At the PBEsol level, N diffusion along the coincidence interface of Mo(110) with Ru(0001) (matched at 15:16 surface cells, rotated by 24.7°, Ru strained by 3% and 0.9%) (remark: the same calculation in r2SCAN missed its lab check; an idealized interface) shows a barrier to interstitial diffusion of N along [1̄11] of 1.30 eV and a barrier to interstitial diffusion of N along [11̄2] of 1.30 eV.
According to r²SCAN, diffusion of N atoms along the Σ5 (210) symmetric tilt grain boundary ([001] tilt axis) in bcc W (remark: this method missed its lab check) has a barrier to interstitial diffusion of N along [001] of 0.99 eV and a barrier to interstitial diffusion of N along [12̄0] of 2.01 eV.